| formula | symmetry | case | method | remark | γ_surf [J m-2] |
|---|---|---|---|---|---|
| niobium arsenide(110) surface | #109 | 3.6 Å thick layer | PET-OMat-S (machine-learned potential) | - | 1.64 |
| indium bismuthide(100) surface | #129 | 14.7 Å thick layer | DFT-PBEsol | - | 0.52 |
| AgTlTe(010) surface | #62 | 4.9 Å thick layer | SevenNet-0 (machine-learned potential) | doubtful: the cells may differ in a second way, such as a distortion that only some of them made, so their differences needn't come from the stated change | 0.15 |
| Hf₃As₂S₃(101̄0) surface | #189 | 12.3 Å thick layer | DFT-PBE | doubtful: it includes the strain energy of another functional's geometry | 1.35 |
| cristobalite-like germanium diselenide(110) surface | #122 | 14.3 Å thick layer | DFT-r2SCAN | doubtful: it includes the strain energy of another functional's geometry | 0.49 |
| rock-salt PbSe | Fm-3m | (001) surface, 12.4 Å film | DFT-PBE | doubtful: it includes the strain energy of another functional's geometry | 0.16 |
| WTaO₄(100) surface | #113 | 5.0 Å thick layer | DFT-PBE | - | 1.33 |
| Na₆SbBi(112̄0) surface | #187 | 13.4 Å thick layer | DFT-PBEsol | - | 0.39 |
| ScTaC₂(112̄0) surface | #166 | 6.4 Å thick layer | PET-OMat-S (machine-learned potential) | - | 2.81 |
| alpha-PbO2-type tin dioxide(001) surface | - | 5.3 Å thick layer | DFT (LDA) | - | 1.67 |
| AgCuO(100) surface | #95 | 8.8 Å thick layer | DFT-PBEsol | - | 0.79 |
| NiCu₆(100) surface | #12 | 12.4 Å thick layer | DFT-r2SCAN | - | 1.75 |
| magnesium tin nitride(112̄0) surface | #160 | 3.4 Å thick layer | PBE+D3(BJ) | doubtful: it includes the strain energy of another functional's geometry | 1.42 |
| CdZnS2 | R3m | (11-20) surface, 3.9 Å film | DFT-PBEsol | - | 0.35 |
| HfZrNbN3 | Imm2 | (010) surface, 6.7 Å film | DFT-PBEsol | - | 1.63 |
| RuIr₅(100) surface | #12 | 4.4 Å thick layer | DFT-r2SCAN | doubtful: it includes the strain energy of another functional's geometry | 2.52 |